Computed values

MACE-MPA-0 (machine-learned potential) gives LiTlSnAs₂ [P4̄m2] a formation energy per atom of -0.2 eV/atom.

MACE-MPA-0 (machine-learned potential) predicts that Pt₂IrNiSi₄ [Pm] (remark: without LO-TO splitting) has a maximum zone-center phonon frequency (no LO-TO splitting) of 415 cm-1.

PBE0 gives Pt₃S₂Se₄ [C2/m] (ε_biax = -2.4% in the (001) plane, all other strains zero) a calculated direct band gap of 0.639 eV.

MACE-MPA-0 (machine-learned potential) gives ScAlO₃ [Pm3̄m] a Voigt–Reuss–Hill shear modulus of 124.8 GPa, a VRH Young's modulus of 314.0 GPa, a C11 of 421.1 GPa, a C12 of 114.1 GPa, a C44 of 108.6 GPa and a ν (Hill average) of 0.258. Experiment gives ScAlO3 (perovskite, Pnma) a shear modulus of 140 GPa (isotropic aggregate).